| crystal | space group | case | method | bond length N-O (at the defect) [Å] |
|---|---|---|---|---|
| hafnium oxide | Pca21 | N–Ti defect pair (N(O)–Ti(Hf)), charge +1, at a 3-fold site of O, C1 symmetry | HSE06 at r²SCAN's lattice | 1.476 |